Calculations on HfNbCN (I4_1md, tetragonal) with PBEsol yield an average DOS within approximately ±0.2 eV of the Fermi level of 0.302 states/eV per atom, a VRH shear modulus G of 191.9 GPa, a Young's modulus (Voigt–Reuss–Hill average) of 471.1 GPa, an elastic modulus C11 of 664.8 GPa, an elastic modulus C12 of 110.2 GPa and an elastic modulus C13 of 112.4 GPa.

With r2SCAN, we obtain for LaHfNi2Ge2 (P-3m1, trigonal) (constrained to the LaTiNi2Ge2 lattice) an average DOS within approximately ±0.2 eV of the Fermi level of 0.493 states/eV per atom, a Drude ħω_p (rms average over x, y and z) of 3.582 eV, a Drude ħω_p (ab-plane component) of 3.524 eV, a Drude plasma energy ħω_p along the c axis of 3.697 eV, a direction-averaged ρλ of 17.90 10⁻¹⁶ Ω m² and a resistivity–mean free path product in the basal plane of 18.85 10⁻¹⁶ Ω m².

With r2SCAN, we obtain for Ti2SSe2Te (P3m1) an average DOS within approximately ±0.2 eV of the Fermi level of 0.313 states/eV per atom.

With revTPSS, we obtain for VRuO4 (Cmmm, orthorhombic) (remark: doubtful: the cells may be in different spin or electronic states, so their differences needn't come from the stated change) an average DOS within approximately ±0.2 eV of the Fermi level of 0.589 states/eV per atom.